With HSE06 on r2SCAN geometries, we obtain for a Zn atom (bonded to 3 O and 1 H; to 4 O without the defect; 1.77 Å from the defect) at an O vacancy holding two H (charge +2; as one H on metal and a hydroxyl; the missing O was bonded to 2 Ga and 1 Zn; nearest metals Ga at 1.8 Å, Zn at 1.9 Å, Ga at 2.4 Å, In at 2.8 Å and Zn at 3.6 Å) in a-InGaZnO₄ obtained at a quenching rate of 270 K ps⁻¹ (remark: such values missed their lab check; a learned potential made the glass; includes a lasting rearrangement of the glass) a ⁶⁷Zn quadrupolar coupling constant C_Q of -26.4 MHz.